Simulation summary

When a (1 0 0) slab of L12 AuCu3 (space group Pm-3m) (outermost layer 2 Cu, subsurface CuAu and, on the other side, outermost layer CuAu, subsurface 2 Cu) is calculated with r2SCAN, the surface energy averaged over both terminations is 1.54 J/m2 and the directionally averaged mean tensile surface stress f is 1.6 N/m.
When a (1 1 0) slab of cubic AlIn3P4 (space group P-43m) (outermost layer InAlP2, subsurface P and, on the other side, outermost layer P, subsurface 2 In) is calculated with r2SCAN, the surface energy averaged over both terminations is 0.78 J/m2, the bulk CBM minus lowest unoccupied surface-state energy is 0.14 eV and the directionally averaged mean tensile surface stress f is 0.5 N/m.
We ran r2SCAN on the (101) surface of BaPtSi3 (space group I4mm) (ending in Si over Pt and, on the other side, ending in Ba over Si) and found that its surface energy averaged over both terminations is 1.08 J/m2 and its directionally averaged mean tensile surface stress f is 2.0 N/m.
We ran r2SCAN on the (100) surface of BaYMn2O5 (space group P4/mmm) (ending in BaYO2 over Mn2O3 and, on the other side, ending in Mn2O3 over BaYO2) and found that its surface energy averaged over both terminations is 1.37 J/m2 and its directionally averaged mean tensile surface stress f is 2.4 N/m.
When a (1 1 0) slab of cubic quadruple perovskite LaMn7O12 (outermost layer 2 O, subsurface O and, on the other side, outermost layer 2 O, subsurface Mn4O2) is calculated with r2SCAN, the surface energy averaged over both terminations is 1.16 J/m2 and the directionally averaged mean tensile surface stress f is 3.3 N/m.
When a (1 0 0) slab of B2 CoTi (outermost layer Ti, subsurface Co and, on the other side, outermost layer Co, subsurface Ti) is calculated with r2SCAN, the surface energy averaged over both terminations is 2.71 J/m2 and the directionally averaged mean tensile surface stress f is 2.1 N/m.
We ran r2SCAN on the (001) surface of WRu6Al5 (space group Cmmm) (ending in 3 Al over 3 Ru and, on the other side, ending in 3 Ru over WAl2) and found that its surface energy averaged over both terminations is 2.84 J/m2 and its directionally averaged mean tensile surface stress f is 0.9 N/m.
When the (0001) surface of HfZrSbP (space group P63mc) (ending in half a plane of Sb over Zr and, on the other side, ending in half a plane of Sb over Hf) is calculated with r2SCAN, the surface energy averaged over both terminations is 1.74 J/m2 and the directionally averaged mean tensile surface stress f is 2.9 N/m.
We ran r2SCAN on a (1 0 0) slab of tetragonal Al4Ba2Ga3Mg (space group P-4m2) (outermost layer BaGa2Al2, subsurface BaMgGaAl2 and, on the other side, outermost layer BaMgGaAl2, subsurface BaGa2Al2) and found that its surface energy averaged over both terminations is 0.82 J/m2 and its directionally averaged mean tensile surface stress f is 1.2 N/m.
When a (1 0 1) slab of tetragonal Pd3ZnZr8 (space group P4/mmm) (outermost layer Zr, subsurface Pd, Zr, Zr, Pd, Zr, Zr and Zn and, on the other side, outermost layer Zr, subsurface Pd, Zr, Zr and Zn) is calculated with r2SCAN, the surface energy averaged over both terminations is 1.98 J/m2 and the directionally averaged mean tensile surface stress f is 1.9 N/m.
We ran r2SCAN+rVV10 on a (0 0 1) slab of monoclinic PSb3Sn2Zn2 (space group C2) (outermost layer a half-occupied layer of Sb, subsurface Zn) and found that its surface energy averaged over both terminations is 0.66 J/m2 and its directionally averaged mean tensile surface stress f is 1.2 N/m.
We ran r2SCAN on a (0 1 0) slab of orthorhombic perovskite NbO3Sr (outermost layer SrO, subsurface O and, on the other side, outermost layer O, subsurface Nb) and found that its surface energy averaged over both terminations is 1.31 J/m2 and its directionally averaged mean tensile surface stress f is 1.6 N/m.
When the (001) surface of MnFe5 (space group Amm2) (ending in Mn over Fe and, on the other side, ending in Fe over Fe, Fe, Fe and Fe) is calculated with r2SCAN, the surface energy averaged over both terminations is 2.11 J/m2 and the directionally averaged mean tensile surface stress f is 1.0 N/m.
We ran r2SCAN on a (0 0 1) slab of tetragonal GaLa2Pd4Si3 (space group P-4m2) (outermost layer La, subsurface Si and, on the other side, outermost layer Pd, subsurface GaSi) and found that its surface energy averaged over both terminations is 1.55 J/m2 and its directionally averaged mean tensile surface stress f is 0.7 N/m.
When a (0 0 1) slab of tetragonal Nb5O9Sr2 (space group P4/mmm) (outermost layer a half-occupied layer of Sr, subsurface O and, on the other side, outermost layer a half-occupied layer of Sr, subsurface 2 O) is calculated with r2SCAN, the surface energy averaged over both terminations is 1.30 J/m2 and the directionally averaged mean tensile surface stress f is 1.6 N/m.
We ran r2SCAN on a (1 0 1) slab of tetragonal CdCuF4 (space group I4/mcm) (outermost layer F, subsurface Cu and, on the other side, outermost layer F, subsurface Cd) and found that its surface energy averaged over both terminations is 0.66 J/m2, its bulk CBM minus lowest unoccupied surface-state energy is 0.26 eV and its directionally averaged mean tensile surface stress f is 0.2 N/m.